Simulation summary

| Compound | Space group | Case | Method | Remark | Result | lab value |
|---|---|---|---|---|---|---|
| ZrZn2Al | P4/mmm, tetragonal | on the lattice of ZrZn2Ga | revPBE | - | N(E) within ~0.2 eV of EF 0.333 states/eV per atom; average Fermi velocity 6.008 10⁵ m/s | - |
| AuZn2 | Fm-3m | - | DFT-PBEsol | - | N(E) within ~0.2 eV of EF 0.356 states/eV per atom; average Fermi velocity 11.46 10⁵ m/s; elastic stiffness constant C11 93.70 GPa; elastic stiffness constant C12 95.79 GPa; elastic stiffness constant C44 -0.71 GPa | - |
| CdGePAs | R3m | -3% uniaxial strain along [0001] | DFT-r2SCAN | - | N(E) within ~0.2 eV of EF 0.294 states/eV per atom | - |
| WReSeTe3 | P3m1, trigonal | - | rSCAN | - | N(E) within ~0.2 eV of EF 0.492 states/eV per atom | - |
| L11 CoPt | R-3m | - | DFT-PBE | - | N(E) within ~0.2 eV of EF 1.100 states/eV per atom; average Fermi velocity 3.768 10⁵ m/s; spin polarisation near the Fermi level -66.61 %; highest spin magnetic moment among all atomic sites 1.905 μB | CoPt (CuAuI type, P4/mmm): ordered moment 1.6 μB (for Co, atomically ordered) |
| LaRe3Si2 | P6/mmm, hexagonal | +3% biaxial strain in the (0001) plane | DFT-PBE | doubtful: the k-mesh, or the interpolation on it, may be too coarse | N(E) within ~0.2 eV of EF 0.900 states/eV per atom | - |
| Hf2Zr3CN4 | R-3m, rhombohedral | +1% biaxial strain in the (0001) plane | DFT-PBEsol | - | N(E) within ~0.2 eV of EF 0.316 states/eV per atom; strain-induced change in total energy 3.314 meV/atom; mean biaxial stress (tension positive) 4.780 GPa | - |
| ordered GaP0.5Sb0.5 | P3m1, trigonal | - | DFT-r2SCAN | - | N(E) within ~0.2 eV of EF 0.022 states/eV per atom | - |
| carborundum | P3m1, trigonal | at 2 GPa | rev-vdW-DF2 | - | N(E) within ~0.2 eV of EF 0.186 states/eV per atom | - |
| NbC | P-6m2 | - | DFT-PBE | - | N(E) within ~0.2 eV of EF 0.797 states/eV per atom; average Fermi velocity 3.738 10⁵ m/s | - |
| FeNiB2 | P21/m, monoclinic | +1.5% uniaxial strain along [100] | DFT-PBEsol | - | N(E) within ~0.2 eV of EF 0.379 states/eV per atom; strain-induced change in total energy 1.687 meV/atom; uniaxial stress (tension positive) 4.936 GPa | - |
| RhCuAl4 | I422 | -1% uniaxial strain along [110] | DFT-PBE | - | N(E) within ~0.2 eV of EF 0.399 states/eV per atom; strain-induced change in total energy 0.572 meV/atom; uniaxial stress (tension positive) -1.288 GPa | - |
| Ti2AgIn | P4mm | +2% uniaxial strain along [100] | r2SCAN+rVV10 | - | N(E) within ~0.2 eV of EF 0.802 states/eV per atom; average Fermi velocity 3.130 10⁵ m/s | - |
| Ti | P6/mmm | - | DFT-r2SCAN | - | N(E) within ~0.2 eV of EF 0.744 states/eV per atom; average Fermi velocity 2.223 10⁵ m/s | - |
| WPtS4 | P-6m2 | at 1.5 GPa | DFT (LDA) | - | N(E) within ~0.2 eV of EF 0.552 states/eV per atom | - |
| TaMo | Cmmm | - | DFT-PBE | - | N(E) within ~0.2 eV of EF 0.726 states/eV per atom; average Fermi velocity 6.483 10⁵ m/s | - |
| hcp hafnium metal | - | - | DFT-r2SCAN | - | N(E) within ~0.2 eV of EF 0.676 states/eV per atom; average Fermi velocity 4.246 10⁵ m/s | - |
| V3RuCo2Si3 | Imm2 | -1.2% biaxial strain in the (001) plane | DFT-PBEsol | - | N(E) within ~0.2 eV of EF 0.498 states/eV per atom; strain-induced change in total energy 3.620 meV/atom; mean biaxial stress (tension positive) -3.383 GPa | - |
| fluorite-type cobalt disilicide | - | -1.2% uniaxial strain along [111] | DFT (LDA) | - | N(E) within ~0.2 eV of EF 0.331 states/eV per atom; average Fermi velocity 7.628 10⁵ m/s; strain-induced change in total energy 1.507 meV/atom; uniaxial stress (tension positive) -3.260 GPa | - |
| rock salt scandium monosulphide | Fm-3m, cubic | - | revPBE | - | N(E) within ~0.2 eV of EF 0.537 states/eV per atom; average Fermi velocity 7.215 10⁵ m/s | - |
| 3R-calcium digermanide | - | - | DFT-PBEsol | - | N(E) within ~0.2 eV of EF 0.182 states/eV per atom; average Fermi velocity 4.603 10⁵ m/s; energy relative to the P63mc phase -1.45 meV/atom | - |
| ZrHfS4 | R-3m | on the lattice of ZrTiS4 | DFT-PBEsol | - | N(E) within ~0.2 eV of EF 0.262 states/eV per atom | - |
| Ag4CuInSn2 | Pm, monoclinic | - | DFT-PBE | - | N(E) within ~0.2 eV of EF 0.316 states/eV per atom | - |
| Sc3V3Bi2 | Amm2 | - | DFT-PBEsol | doubtful | N(E) within ~0.2 eV of EF 1.186 states/eV per atom | - |